{"formula": "BaLa8Co4", "sg": "I4/m", "xc": "r²SCAN", "absolute value of the nuclear quadrupole coupling constant of cobalt [MHz]": 33.0, "highest Co NQR frequency [MHz]": 7.06}
{"formula": "BiGaAl2Se6", "sg": "C2/c", "xc": "r2SCAN+rVV10", "absolute value of the nuclear quadrupole coupling constant of gallium [MHz]": 14.0, "highest Ga NQR frequency [MHz]": 7.38, "main component Vzz of the EFG tensor at Al [×10²¹ V/m²]": -2.32, "(Vxx − Vyy)/Vzz at the Al site": 0.31, "absolute value of the nuclear quadrupole coupling constant of aluminum [MHz]": 8.23, "highest Al NQR frequency [MHz]": 2.42}